Simulation summary

At the DFT-PBEsol level, the (001) surface plane of C54 titanium disilicide (space group Fddd, orthorhombic) (film thickness 6.4 Å) (remark: doubtful: it includes the strain energy of another functional's geometry) shows a surface energy of 2.17 J/m².
According to DFT-PBEsol, ZrPbSiO6 (space group P2) has a lattice constant a of 5.676 Å, a lattice constant b of 6.418 Å, a lattice constant c of 5.807 Å, a density of 3.719 g/cm³, a mean distance to the nearest neighbour of 1.779 Å and a mean distance from Pb to its 4 nearest neighbours of 2.041 Å.
At the PBE+D3(BJ) level, HfSSe (space group P2/m, monoclinic) shows a lattice constant a of 5.956 Å, a lattice constant b of 3.657 Å, a lattice constant c of 6.320 Å, a density of 6.986 g/cm³, a mean distance to the nearest neighbour of 2.580 Å and a β of the conventional cell of 91.20 °.
At the DFT (LDA) level, NiAs-type SnCu shows a density of states within about 0.4 eV of the Fermi level of 0.321 states/eV per atom.
According to PET-MAD-S 1.6 (machine-learned potential), In5NAs4 (space group R3m, rhombohedral) has an elastic constant C44 of 23.77 GPa, a Poisson's ratio (Hill average) of 0.323, a Vickers hardness (empirical estimate) of 3.781 GPa, a longitudinal speed of sound in a polycrystal of 4.079 km/s, a transverse speed of sound in a polycrystal of 2.085 km/s and an elastic Debye temperature of 236.0 K.
At the DFT-PBE level, the (100) surface plane of CdZn4Se5 (space group I-4m2, tetragonal) (film thickness 4.0 Å) (remark: doubtful: it includes the strain energy of another functional's geometry) shows a surface energy of 0.28 J/m².
According to DFT-PBE, N substituting for C (site 4 of 5) in SnSi4C5 (space group P3m1) (1 in 15) has a lattice constant a of 3.182 Å, a lattice constant c of 13.24 Å, a mean distance from the doped site to its 3 nearest neighbours of 1.901 Å and a change in volume per atom of 0.011 %.
At the DFT-PBE level, cubic silicon nitride shows a calculated band gap of 3.34 eV. Measurements on it find a band gap of 4.8 eV (c (cubic)).
According to DFT-PBE, the V_{Cd} (q = 0) defect in CdHgTe2 (space group P3m1, trigonal) (36 atoms/cell) has a calculated gap between filled and empty levels of 0.000 eV.
At the DFT-PBEsol level, the (001) surface plane of silicon disulfide (SiS2) (space group Pa-3, cubic) (film thickness 11.4 Å) (remark: doubtful: the cells may differ in a second way, such as a distortion that only some of them made, so their differences needn't come from the stated change) shows an electron affinity of 3.58 eV.
At the SCAN level, a (110) film of gallium antimonide (GaSb) (~11 Å thick, outermost Sb replaced by Bi) shows an ionization energy of 4.30 eV.
According to DFT-PBE, the (100) surface plane of RbGaF4 (space group I-4m2, tetragonal) (film thickness 14.8 Å) has a calculated band gap of 4.86 eV.
At the DFT-PBEsol level, Si4C3Sn (space group P3m1) shows a formation energy of 0.38 eV per atom.
At the SCAN level, the (010) surface of Ga3AlAs4 (space group Cm) (6.1 Å film) shows an ionization energy of 5.59 eV.
At the DFT-PBEsol level, the (110) surface of ScInN2 (space group P4/mmm) (6.8 Å film) shows a work function of 3.90 eV.
At the DFT (LDA) level, ScGaIn2O6 (space group R3, rhombohedral) shows a formation energy of -2.42 eV per atom.
At the WC level, the (110) surface of HfTiC2 (space group P4/mmm) (11.2 Å film) shows a density of states within about 0.2 eV of the Fermi level of 0.189 states/eV per atom.
At the DFT-PBE level, the (100) surface plane of Te8Se (space group C2, monoclinic) (film thickness 7.4 Å) shows an electron affinity of 4.02 eV.
At the DFT-r2SCAN level, KRbNiO2 (space group Cmcm, orthorhombic) (remark: doubtful: it includes the strain energy of another functional's geometry) shows an energy of mixing from Rb2NiO2 and K2NiO2 in the I4/mmm structure of 7.581 meV/atom.
According to DFT-PBE, the (010) surface of PdSeS (space group P212121) (8.6 Å film) (remark: doubtful: it includes the strain energy of another functional's geometry) has a surface energy of 0.49 J/m².
According to PBE+D3(BJ), a sheet of aluminum oxyfluoride (AlOF) (space group Pmmn, orthorhombic) (N = 3 layers) has a mean distance to the nearest neighbour of 1.858 Å, a height between the outermost atoms of 15.88 Å and a mean spacing of the layers of 5.910 Å.
At the PBE+D3(BJ) level, Cs4SnTe2S2 (space group Cmm2, orthorhombic) shows a calculated band gap of 1.59 eV.
At the DFT-PBEsol level, the (111) surface plane of CaF2-type nickel disilicide (film thickness 6.2 Å) shows a mean distance to the nearest neighbour of 2.305 Å, a distance between the film's outermost nuclei of 4.389 Å and a shortest distance between two atoms of 2.304 Å.
According to DFT-r2SCAN, a sheet of TaSnSe4 (space group P2/m, monoclinic) (1L nanosheet) has a density of states within about 0.2 eV of the Fermi level of 0.398 states/eV per atom.
At the AM05 level, the Si_{C} (q = 0) defect (next to 3 Si and 1 W) in WSiC2 (space group P63mc, hexagonal) (32 atoms/cell) shows a density of states within about 0.4 eV of the Fermi level of 0.438 states/eV per atom.
At the r²SCAN+rVV10 level, SeS (space group P2) (remark: doubtful: it includes the strain energy of another functional's geometry) shows an energy of mixing from Se and S in the P3121 structure of 35.45 meV/atom.
According to DFT (LDA), Sb4Se3S3 (space group Pmn21) (remark: doubtful: it includes the strain energy of another functional's geometry) has an energy of mixing from Sb2Se3 and Sb2S3 in the Pnma structure of 8.486 meV/atom.
At the GFN1-xTB (tight binding) level, BiSi15 (space group P-1, triclinic) (near configuration) shows an interaction energy of the pair (negative for attraction) of -0.030 eV.
At the DFT-PBEsol level, the Pt_{Ga} (q = 0) defect in PtInGa (space group F-43m, cubic) (24 atoms/cell) shows a mean outward shift of the defect site's first shell of neighbours of 0.056 Å and a largest shift of a host atom of 0.056 Å.
According to rev-vdW-DF2, a sheet of lead selenide (PbSe) (space group Cmcm, orthorhombic) (N = 3 layers) has a mean distance to the nearest neighbour of 2.836 Å, a height between the outermost atoms of 14.85 Å and a mean spacing of the layers of 5.997 Å.
According to DFT-PBEsol, the As_{i} (q = 0) defect in In3As2Sb (space group P3m1, trigonal) (relative to the pure elements, supercell of 24 atoms) (remark: doubtful) has a formation energy of 1.85 eV.
At the GFN1-xTB (tight binding) level, the C_{Si} (q = 0) defect (next to 4 Ge) in Si3CGe2 (space group P3m1, trigonal) (24 atoms/cell) shows a density of states within about 0.4 eV of the Fermi level of 0.117 states/eV per atom.